First-principles data

Formula, Space group, System, Functional, Remark, Result
rock-salt silver monofluoride, -, -, r2SCAN with spin–orbit coupling, "The undoped crystal's own electrons and holes change the coefficient by 10 μV/K or more up to 10²¹ per cm³ at 300 K, up to 10²¹ at 600 K and up to 10²¹ at 900 K, and the second set's often at heavier doping and lower temperature too. Those values hang on the overlap, and on giving electrons and holes the same relaxation time. r2SCAN can close a real gap. HSE06 gives these bands a gap of 1.31 eV", intrinsic Seebeck coefficient at 300 K 38 uV/K; intrinsic Seebeck coefficient at 600 K 21 uV/K; intrinsic Seebeck coefficient at 900 K 10 uV/K
fcc scandium(III) hydride, -, -, r2SCAN with spin–orbit coupling, "The undoped crystal's own electrons and holes change the coefficient by 10 μV/K or more up to 10²¹ per cm³ at 300 K, up to 10²¹ at 600 K and up to 10²¹ at 900 K, and the second set's often at heavier doping and lower temperature too. Those values, of which some even have their sign reversed, hang on the overlap, and on giving electrons and holes the same relaxation time. r2SCAN can close a real gap. HSE06 gives these bands no gap", intrinsic Seebeck coefficient at 300 K -7 uV/K; intrinsic Seebeck coefficient at 600 K -9 uV/K; intrinsic Seebeck coefficient at 900 K -8 uV/K
titanium(III) oxybromide, "Pmmn, orthorhombic", at 300 K, r2SCAN+U+rVV10, -, phonon frequency below which 50% of the heat is carried for a grain size of 100 nm 104 1/cm; phonon frequency below which 90% of the heat is carried for a grain size of 100 nm 399 1/cm
In2GeTe4, "I-4, tetragonal", -, r2SCAN with spin–orbit coupling, "The undoped crystal's own electrons and holes change the coefficient by 10 μV/K or more up to 10¹⁸ per cm³ at 600 K and up to 10¹⁹ at 900 K, and the second set's often at heavier doping and lower temperature too. Those values, of which some even have their sign reversed, hang on the gap, and on giving electrons and holes the same relaxation time. r2SCAN usually makes a gap too narrow. HSE06 gives these bands a gap of 0.99 eV", thermopower of the undoped material at 600 K assuming DOS-proportional scattering -250 uV/K; thermopower of the undoped material at 900 K assuming DOS-proportional scattering -105 uV/K